First-principles data

crystal & theory & remark & result \\
\hline
rock salt-structured TaN(001) covered by Y(0001) & r2SCAN+rVV10 & - & interlayer distance at the interface 2.29 angstrom \\
Cmcm NiB(010)/P4$_{2}$/mnm GeO$_{2}$(100) junction & r2SCAN+rVV10 & - & closest atomic contact across the interface 1.38 angstrom; interface dipole (ID) -0.60 eV \\
AuCu$_{3}$ contact on CdTe(001) & r²SCAN & - & interface energy per unit area 0.87 J/m² \\
crystalline V3TaN4 on amorphous Al2O3 with 2 O/nm² between them & r²SCAN & a learned potential made the glass & work function Φ of the detached electrode 4.585 eV; rigid work of separation 2.732 J/m² \\
F$\bar{4}$3m CuI(110) deposited on P4$_{2}$/mnm GeO$_{2}$(100) & r2SCAN+rVV10 with HSE06 band edges & - & band offset VBM(CuI) − VBM(GeO$_{2}$) 3.40 eV; band offset CBM(CuI) − CBM(GeO$_{2}$) 2.20 eV \\
amorphous Hf0.8Ti0.2O2 on monolayer MoS2 & r²SCAN & a learned potential made the glass; this method failed its lab check & insulator mass density ρ 7.805 g/cm3; high-frequency dielectric constant of the insulator 4.188 \\
Fddd TiGe$_{2}$(111)/R$\bar{3}$m CuGaO$_{2}$(01$\bar{1}$2) junction & r2SCAN+rVV10 & - & closest atomic contact across the interface 2.20 angstrom; interface dipole (ID) 0.11 eV \\
rutile-structured GeO$_{2}$(110) covered by TiAl(101) & r2SCAN+rVV10 & - & interlayer distance at the interface 1.74 angstrom \\
R$\bar{3}$m Bi(0001)/I4/mcm TlSe(100) junction & r2SCAN+rVV10 & this method failed a lab check: work of separation & work of separation 0.34 J/m² \\
film of crystalline Nb$_{3}$ZrC$_{4}$ on HfSiO$_{4}$, with 7 interfacial O atoms per nm² & r2SCAN with HSE06 band edges & a learned potential made the glass; doubtful & hole injection barrier 4.187 eV \\
P6/mmm SrPd$_{5}$(10$\bar{1}$0)/R$\bar{3}$c Ga$_{2}$O$_{3}$(10$\bar{1}$1) & r2SCAN+rVV10 with HSE06 band edges & this method failed a lab check: a barrier's change between two metals on one substrate & electron injection barrier 0.90 eV; hole injection barrier 3.73 eV \\
Si0.5625Ge0.4375/Si0.96875Ge0.03125 on Si0.5Ge0.5(001) & HSE06+SOC & - & band offset CBM(Si$_{0.96875}$Ge$_{0.03125}$) − CBM(Si$_{0.5625}$Ge$_{0.4375}$) -0.365 eV; band offset VBM(Si$_{0.5625}$Ge$_{0.4375}$) − VBM(Si$_{0.96875}$Ge$_{0.03125}$) 0.211 eV; calculated energy gap of Si$_{0.5625}$Ge$_{0.4375}$ 0.955 eV; calculated energy gap of Si$_{0.96875}$Ge$_{0.03125}$ 0.801 eV \\
Pmn2$_{1}$ Te$_{2}$SO$_{7}$(010)/R$\bar{3}$c AlF$_{3}$(10$\bar{1}$1) junction & r2SCAN+rVV10 & - & work of separation 0.52 J/m²; closest atomic contact across the interface 1.88 angstrom; interface dipole (ID) -2.11 eV \\
R-3m As(0001) on Im-3m Cr(111) & r2SCAN+rVV10 & - & work of separation 2.81 J/m²; closest atomic contact across the interface 2.44 angstrom; contact potential difference 0.49 eV \\
film of largely disordered NiSc on ZrO$_{2}$, with 4.5 interfacial O atoms per nm² & r²SCAN & a learned potential made the glass & work function Φ of the detached electrode 3.360 eV \\
TiSi2 on GaAs(110) & r²SCAN & - & interface energy per unit area 1.23 J/m² \\